DFT results

## TaVNi₆ (Cmmm, No. 65), +2% uniaxial strain parallel to [100]
PET-OMAD-S (machine-learned potential) results
V/N: 11.5 Å³ per atom

## HfPtCuSi₂ (I-4m2, No. 119)
TM results
DOS near EF (about ±0.2 eV): 0.248 states/eV per atom

## MgHg₂S₃ (Cm, No. 8)
HSE06 results
a-axis lattice constant: 4.142 Å
b: 12.36 Å
lattice parameter c: 5.809 Å
volumetric mass density: 5.825 g/cm³
⟨dNN⟩: 2.490 Å
average distance from S to its 4 nearest neighbors: 2.526 Å

## CaLaNiCu (Amm2, No. 38), -1.5% uniaxial strain parallel to [001]
PBEsol results
DOS near EF (about ±0.2 eV): 0.738 states/eV per atom
average Fermi velocity: 3.539 10⁵ m/s
energy relative to the unstrained structure: 0.651 meV atom⁻¹
stress along the uniaxial loading direction (positive for tension): -0.640 GPa

## Ti₂Pd₂GeSi (R3m, No. 160), (0001) plane strained biaxially by -1.2%
HSEsol results
calculated minimum direct band gap: 1.683 eV

## Ca₃Ga₂As₄ (C2/c, No. 15)
LDA results
remark: doubtful: it includes the strain energy of another functional's geometry
heat of formation: -0.87 eV/atom

## BaPtGa (P6₃/mmc, No. 194), constrained to the SrPtGa lattice
r2SCAN results
calculated VBM–CBM gap: 0.00 eV

## WPd3 (I4/mmm)
EAM (force field) results
lowest optical-branch frequency at the BZ center (negative for an imaginary mode): 115.9 1/cm